Computed values

MACE-MPA-0 (machine-learned potential) gives Na4RuO4 [I4/m, tetragonal] (remark: without LO-TO splitting) a top optical phonon of 622 cm-1.
PET-OMat-S (machine-learned potential) gives La2CrFeO6 [Fm-3m, cubic] (remark: not the ground state; without LO-TO splitting) a top optical phonon of 634 cm-1.
DFT (PBEsol) gives ordered Ga0.5Al0.5N [R3m, rhombohedral] (+1% equibiaxial strain in (11-20)) (remark: without LO-TO splitting) a top optical phonon of 688 cm-1.
PET-OMAD-S (machine-learned potential) gives delta-TaN (remark: without LO-TO splitting) a top optical phonon of 466 cm-1.
DFT (PBEsol) predicts that ilmenite-type LiTaO3 [R-3] (remark: without LO-TO splitting) has a top optical phonon of 777 cm-1.
DFT (PBE) predicts that TiSi [Cmmm, orthorhombic] (remark: without LO-TO splitting) has a top optical phonon of 352 cm-1.
DFT (PBEsol) predicts that a sheet of GeSe (+3% biaxial strain in its plane) (remark: without LO-TO splitting) has a top optical phonon of 246 cm-1.
DFT (PBEsol) predicts that LiPbBi [F-43m, cubic] (remark: without LO-TO splitting) has a top optical phonon of 195 cm-1.
DFT (PBE) gives defect chalcopyrite ZnAl2Se4 (remark: without LO-TO splitting) a top optical phonon of 361 cm-1.
PET-OMat-S+D3(BJ) (machine-learned potential) gives ZrGeTe [P4/nmm] (+2.4% uniaxial strain along [001], other dimensions held) (remark: without LO-TO splitting) a top optical phonon of 230 cm-1.
PET-MAD-S 1.6 (machine-learned potential) predicts that MgRu6As2P2 [Amm2, orthorhombic] (remark: without LO-TO splitting) has a top optical phonon of 394 cm-1.
r2SCAN meta-GGA predicts that ordered AlAs0.5Sb0.5 [P-4m2, tetragonal] (remark: without LO-TO splitting) has a top optical phonon of 366 cm-1.
CHGNet 0.3.0 (machine-learned potential) gives ordered ZnS0.75Se0.25 [P3m1, trigonal] (remark: without LO-TO splitting) a top optical phonon of 301 cm-1.
SevenNet-0 (machine-learned potential) predicts that Mg4SnSiO8 [C2/m, monoclinic] (remark: without LO-TO splitting) has a top optical phonon of 669 cm-1.
BLYP gives ordered AlSb0.25As0.75 [P-43m, cubic] (remark: without LO-TO splitting) a top optical phonon of 368 cm-1.
DFT (PBE) predicts that fluorite-type PtGa2 [Fm-3m] (remark: without LO-TO splitting) has a top optical phonon of 164 cm-1.